HSE06 ΔSCF on r2SCAN+rVV10 geometries run on clean (-111) face of HfO2 in the monoclinic phase, F atom (in F3S; bonded to S) of reacted SF4 (split into F3S (on Hf and O) and F (on Hf)), surface concentration Γ = 0.76 nm⁻² (remark: not checked against measurements; other products may be lower) finished: core-level F 1s binding-energy shift (relative to F bonded to S in gaseous SF4, a mean over 4 such atoms) = -1.14 eV
r2SCAN ΔSCF on r2SCAN+rVV10 geometries run on clean Si0.5Ge0.5(100)-p(2×2) with buckled dimers, F atom (bonded to Ge of the surface) of reacted NF3 (split into FN (on Ge and Si), F (on Si) and F (on Ge)), surface concentration Γ = 0.82 nm⁻² (remark: not checked against measurements; one random arrangement of the alloy; other products may be lower) finished: core-level F 1s binding-energy shift (relative to F bonded to N in gaseous NF3) = -5.57 eV, initial-state part of the F 1s shift (relative to F bonded to N in gaseous NF3) = -3.02 eV, final-state (screening) part of the F 1s shift (relative to F bonded to N in gaseous NF3) = -2.55 eV